We ran LAK on r²SCAN geometries on an O atom (bonded to 2 In, 1 Ga and 1 Zn; 3.93 Å from the defect) at an O vacancy with one H 2.7 Å away (charge -1; as H on metal; the missing O was bonded to 2 In and 1 Zn; the metals nearest to the vacant site are Zn at 1.7 Å, In at 1.7 Å, In at 2.3 Å, Zn at 3.2 Å and In at 3.3 Å) in a-InGaZnO4 (low density, 5.53 g/cc) (remark: such values missed their lab check; a learned potential made the glass; metals trap two of the electrons, and in HSE06 such forms are almost never as stable as charge +1) and found that its ¹⁷O quadrupole coupling C_Q (eQV_zz/h) is 1.33 MHz. When the reaction AlH(acac)* → AlH* + acac* on Al-terminated Ni2Al3(10-11) (acac: acetylacetonate) is calculated with harmonic transition-state theory on RPBE//rev-vdW-DF2, the log10 of the forward rate constant in s⁻¹ at 200 °C is 2.1, the log10 of the forward rate constant in s⁻¹ at 300 °C is 4.1, the log10 of the forward rate constant in s⁻¹ at 400 °C is 5.5 and the log10 of the reverse rate constant in s⁻¹ at 300 °C, per site at unit coverages is 4.5. When the band of the N-H stretch of weakly hydrogen-bonded NH bonded to two Si (2 modes per cell) at the reacting site after the step N-H* + N-Hf(NH2)3* → (N)2Hf(NH2)2* + NH3 (earlier: HfCl4 binds at N-H and loses Cl as HCl, then NH3 replaces the grafted group's Cl with NH2, releasing HCl (three times)) on β-Si3N4(0001) functionalized with NH2 at 6.0/nm² and NH at 6.0/nm² (1.5 nm² cell) is calculated with rev-vdW-DF2 (remark: such values missed their lab check in r2SCAN+rVV10; the product may have lower forms), the intensity-weighted band center in the harmonic approximation is 3316 cm⁻¹. When RuCl2(CO)3* + H* → RuCl(CO)3* + HCl* on RuAl(110) (Al/Ru termination) is calculated with optB88-vdW//rev-vdW-DF2 (remark: the same calculation in rev-vdW-DF2 missed its lab check; the barrier may be too low, as DFT didn't follow the whole path; the saddle is mainly another motion than the bond's breaking), the transition-state energy relative to the separately adsorbed reactants is 1.48 eV. When RuO4 adsorbed on CO-precovered Ru(10-15) with 8.9 CO per nm² (1.35 nm² cell) is calculated with RPBE//rev-vdW-DF2 (remark: the same calculation in rev-vdW-DF2 missed its lab check on clean surfaces; the layer rearranges into a higher form than its reference, and a lower one may exist; it may split as it lands; the search may have missed a lower arrangement of the layer), the change in adsorbate binding energy from the clean surface (positive = weakened, negative = strengthened) is 3.73 eV. We ran r²SCAN+rVV10//rev-vdW-DF2 on the reaction Rh(EtCp)(cod)* → Rh(cod)* + (EtCp)* on Rh(211) precovered with 1.1 (EtCp) per nm² (1.78 nm² cell, cod: 1,5-cyclooctadiene) (remark: the same calculation in rev-vdW-DF2 missed its lab check on clean surfaces' barriers; an adsorbate's ring lies on the surface, and has nearly left its metal; the slab's lower magnetic state isn't used) and found that its forward barrier E_a,fwd, referenced to the adsorbed reactant is 0.08 eV. When the SiH3Cl* → SiH2Cl* + H* step on Si-terminated TaSi2(10-12) at a CH3 precoverage of 7.9 nm⁻² (1.53 nm² cell) is calculated with harmonic transition-state theory on optB88-vdW//rev-vdW-DF2 (remark: the same calculation in rev-vdW-DF2 missed its lab check on clean surfaces' barriers; the surface itself rearranges; the layer has a lower arrangement that the search missed), the log10 of the reverse rate constant in s⁻¹ at 300 °C, per site at unit coverages is 2.8. We ran r2SCAN on interfacial Mo in the Ir(111)/Al2O3(0001) coincidence interface (alpha polymorph of Al2O3, Al-terminated) (substituting on the most compressed Ir site, one solute atom per 0.77 nm², matched at 3:1 surface cells, rotated by 30°, Al2O3 strained by -1.1% and -1.1%) (remark: not checked against measurements; an idealized interface, with no sites tried inside the Al2O3; the cell's two interfaces act on each other across the thin layer) and found that its E_seg relative to a substitutional site in bulk Ir (negative if bound) is -0.37 eV. We ran HSE06 (relaxed in HSE06) on O interstitial in amorphous In-Ga-Zn-O (In:Ga:Zn = 2:1:1) (at a site where it rests at charge 0 as a peroxide ion, with O bonded to Ga at 2.05 Å, In at 2.49 Å, In at 2.60 Å, and O bonded to In at 2.15 Å, In at 2.21 Å, Fermi level at the conduction band minimum, against ½O2) (remark: a learned potential made the glass; not checked against measurements, and a related check on crystals missed; one site in one model; a lower form of another sort isn't counted) and found that its ΔE_f (charge -1) is 0.72 eV. We ran transition-state theory on rev-vdW-DF2//r²SCAN+rVV10 on the etch step I2(g) → I (on a further Si) + I (on a further Si), with the surface's Si-Si parted, and Si-H formed (the first reaction of I2 near the Si-Si back bond of (*Si)3SiI) on H/Si(111) at a coverage of one H on every top-layer Si atom (1.15 nm² cell) (remark: r2SCAN+rVV10 missed its lab check on barriers; another bond may react more easily) and found that its log10 of the rate of passage through the TS in s⁻¹ per free site from the gas-phase reactant at 1 Torr and 25 °C is -6.9, its log10 of the rate of passage through the TS in s⁻¹ per free site from the gas-phase reactant at 1 Torr and 250 °C is -2.9, its log10 of the rate of passage through the TS in s⁻¹ per free site from the gas-phase reactant at 1 Torr and 600 °C is -0.6, its log10 of the rate constant in s⁻¹ for reaction from the adsorbed state at 25 °C is -2.6, its log10 of the rate constant in s⁻¹ for reaction from the adsorbed state at 250 °C is 4.1 and its log10 of the rate constant in s⁻¹ for reaction from the adsorbed state at 600 °C is 7.6. We ran r2SCAN on a Ga atom (bonded to 4 O; 3.19 Å from the defect) at an O vacancy holding two H (charge +2; as one H on metal and a hydroxyl; the missing O was bonded to 3 Ga; nearest metals Ga at 1.8 Å, Ga at 2.0 Å, Ga at 2.2 Å, Ga at 3.1 Å and Zn at 3.6 Å) in a-GaZnO (Ga:Zn = 5:1) (remark: such values missed their lab check; a learned potential made the glass; the sign means little, as η is near 1) and found that its ⁷¹Ga quadrupole coupling constant (C_Q) is 17.9 MHz and its EFG asymmetry parameter η is 1. When carbon-substituted Hf0.5Zr0.5O2 in the antipolar orthorhombic Pbca structure (3.12% of anion sites substituted, compensating vacancies on 3.12% of oxygen sites) (stress-free, one quasi-random Hf16Zr16C2O60 cell) is calculated with HSE06 on r²SCAN+rVV10 geometries (remark: not checked against measurements), the highest occupied energy level vs. that of the polar Pca2_1 polymorph, aligned on the anions is 0.04 eV and the conduction band minimum relative to that of the polar Pca21 phase (aligned at the anions) is -0.02 eV. When interstitial O2 in an amorphous In–Ga–Zn oxide with atomic ratio In:Ga:Zn = 1:1:2 (at a site beside a void where it rests at charge 0 as a triplet O2 molecule, with O bonded to no metal, and O bonded to no metal, Fermi level at the conduction band minimum, against O2 gas) is calculated with HSE06 (relaxed in HSE06) (remark: a learned potential made the glass; not checked against measurements, and a related check on crystals missed; without dispersion; one site in one model; includes a lasting rearrangement of the glass), the ΔE_f (charge -1) is 0.49 eV and the ΔE_f (charge -2) is -0.06 eV. When the reaction MoOCl4(g) + Si3H8(g) → MoSi2(s) + SiCl4(g) + 3 H2(g) + H2O(g) is calculated with ωB97M(2) with measured sublimation enthalpies and rev-vdW-DF2's formation energy of the solid (remark: the same calculation in ωB97M-V missed its lab check), the enthalpy of reaction at 298 K is -5.68 eV. We ran HSE06-D3(BJ) on r²SCAN+rVV10 geometries on a bilayer of WSSe (S-W-Se from the bottom) on WSSe (Se-W-S from the bottom) midway between AbA BcB and AbA CaC stacking (at +2% biaxial strain, sites lettered from the bottom, anions in capitals) (remark: not checked against measurements; sensitive to the layer spacing, which this method didn't relax) and found that its energy measured from that of the AbA BcB registry is 29.01 meV per unit cell. When SiMe3(NMe2) adsorbed on 4H-SiC(000-1), with one H on each top C atom (coverage 1.02 per nm², intact) is calculated with HSE06-D3//r²SCAN+rVV10 (remark: not checked against measurements), the E_ad (negative values indicate attraction to the surface) is -0.66 eV. We ran ωB97M-V//ωB97X-D3(BJ) on the Mo(CH3)2Cl3···Al(CH3)2Cl product complex formed by gas-phase ligand exchange between Mo(CH3)Cl4 and Al(CH3)3 (doublet) (remark: not checked against measurements) and found that its enthalpy change from the free reactants at 298 K is -157.2 kJ/mol. We ran RPBE on an O vacancy near the SiO2/strained-Si0.75Ge0.25(001) interface, strain set by Si (5.7 Å into the amorphous SiO2 from interface 1, total charge 0, reaction: Si-Si + HF → Si-F + H-Si) (remark: one path at one site in one model; the reactants have a lower arrangement; not checked against measurements) and found that its E_a (forward) is 1.28 eV and its reaction energy ΔE_r (E_FS − E_IS) is -1.81 eV. We ran rev-vdW-DF2 on CH2C(O)CC(CH)O(a) → CH2C(O)CCO(a) + CH(a) on oxygen-precovered iridium (211) at 3.7 O nm⁻² (1.09 nm² cell) (remark: this method missed its lab check on clean surfaces' barriers) and found that its forward barrier E_a,fwd, referenced to the adsorbed reactant is 1.43 eV, its reverse barrier referenced to the products adsorbed separately is 1.45 eV and its E_TS(covered) − E_TS(clean), both relative to the gas phase is 1.31 eV. We ran PBEsol on the band of the rock of CH3 bonded to N (mixed with the antisymmetric N-C stretch of CH3 bonded to N; bend of OH bonded to Si; the 2nd highest in wavenumber of 3 such; 10 modes per cell) at the reacting site after the step O-SiMe3* + Sn(NMe2)4 → O-Sn(NMe2)3* + SiMe3(NMe2) (earlier: SiMe3(NMe2) binds at O-H and loses NMe2 as HNMe2) on (101) surface of α-cristobalite SiO2 with 4.9 Q³ silanols/nm² (1.6 nm² cell) (remark: not checked against measurements; the product may have lower forms) and found that its infrared intensity I_⊥ (per cell, field perpendicular to the surface plane) is 60 km/mol. We ran HSE06 on a mercury dopant on an aluminum site in α-alumina in R-3c (charge 0, spin 1/2, about C1 symmetry, nucleus: Hg with 6 O at 2.05 to 2.31 Å, part of the defect, 2.2 Å from the atom with the most spin) (remark: the isotropic part lacks core polarization) and found that its ¹⁹⁹Hg isotropic hyperfine parameter a is -1448 MHz and its anisotropic ¹⁹⁹Hg hyperfine constant b (A∥ = a + 2b) is 143 MHz. We ran PBEsol on S migration by the interstitial mechanism in anatase TiO2 in I41/amd (path: the lowest for long-range travel, charge +2) (remark: not checked against measurements) and found that its migration energy is 0.98 eV, its migration volume (positive if pressure raises the barrier) is 3.3 Å³, its rate of change of the diffusion barrier with equibiaxial tensile strain in the (001) plane is 74 meV/%, its lowest (signed) strain coefficient of the migration energy among orientations, under uniaxial tension along [100] is 3 meV/% and its largest (most positive) strain coefficient of the migration energy among orientations, under uniaxial tension along [100] is 59 meV/%. When a pair made of a hydrogen interstitial defect and a silicon dopant on an aluminum site in zinc-blende aluminum arsenide (charge 0, C3v symmetry, local vibrational mode: the 2nd highest of 2, a bend or wag of H across its bond to Si, 2-fold degenerate) is calculated with r2SCAN, the Δω_harm (H→D at the defect) is -252.3 cm⁻¹ and the harmonic H/D frequency ratio with the defect's H replaced by D is 1.400. When Al(Me-amd)Cl2 adsorbed on Al/Cu-terminated η2-CuAl(001) (axes b < c < a) (Me-amd: N,N'-dimethylacetamidinate) is calculated with detailed balance with unit sticking on rev-vdW-DF2 (remark: this method missed its lab check on binding energies), the base-10 logarithm of the desorption rate constant in s⁻¹ at 200 °C is -1.1, the base-10 logarithm of the desorption rate constant in s⁻¹ at 300 °C is 2.5 and the base-10 logarithm of the desorption rate constant in s⁻¹ at 400 °C is 5.0.